DFT results

With r2SCAN+rVV10, we obtain for (C8H12N2)(C2H2O4) in P-1 an average Bader volume of C of 7.9 Å3, an average Bader volume of H of 5.2 Å3, an average Bader volume of O of 17.8 Å3 and an average Bader volume of N of 14.0 Å3.

Calculations on La3PSe2 in C2/m with r2SCAN+rVV10 yield an average Bader volume of La of 23.0 Å3, an average Bader volume of P of 32.1 Å3 and an average Bader volume of Se of 33.2 Å3.

Calculations on SrPd3O4 in Pm-3n with r2SCAN yield an average Bader volume of Sr of 13.9 Å3, an average Bader volume of Pd of 14.9 Å3 and an average Bader volume of O of 10.3 Å3.

With r2SCAN+U, we obtain for Cr2ZrO7 in Pnnm an average Bader volume of Cr of 7.9 Å3, an average Bader volume of Zr of 10.3 Å3 and an average Bader volume of O of 18.1 Å3.

Calculations on CaVTeO6 in P-31c with r2SCAN yield an average Bader volume of Ca of 12.5 Å3, an average Bader volume of V of 6.9 Å3, an average Bader volume of Te of 8.6 Å3 and an average Bader volume of O of 14.4 Å3.

With r2SCAN, we obtain for RbInZrF6 in P-31c an average Bader volume of Rb of 26.8 Å3, an average Bader volume of In of 30.6 Å3, an average Bader volume of Zr of 9.8 Å3 and an average Bader volume of F of 16.3 Å3.

With r2SCAN, we obtain for GdNiGa4 in Cmcm an average Bader volume of Gd of 17.5 Å3, an average Bader volume of Ni of 14.5 Å3 and an average Bader volume of Ga of 17.5 Å3.

With r2SCAN, we obtain for Sr3Ir2Sn2 in Pbcm an average Bader volume of Sr of 20.2 Å3, an average Bader volume of Ir of 31.4 Å3 and an average Bader volume of Sn of 32.6 Å3.

With r2SCAN, we obtain for SrAu3Sn3 in Pmmn an average Bader volume of Sr of 20.1 Å3, an average Bader volume of Au of 25.8 Å3 and an average Bader volume of Sn of 23.7 Å3.

With r2SCAN, we obtain for Sr2LaPt4Sn3 in P-4m2 an average Bader volume of Sr of 20.1 Å3, an average Bader volume of La of 22.3 Å3, an average Bader volume of Pt of 29.1 Å3 and an average Bader volume of Sn of 23.1 Å3.

With r2SCAN, we obtain for NaIn(TeO3)2 in Pbca an average Bader volume of Na of 9.4 Å3, an average Bader volume of In of 11.6 Å3, an average Bader volume of Te of 18.3 Å3 and an average Bader volume of O of 15.6 Å3.

With r2SCAN, we obtain for Mn2FePt5 in Cmmm an average Bader volume of Mn of 9.8 Å3, an average Bader volume of Fe of 10.2 Å3 and an average Bader volume of Pt of 17.6 Å3.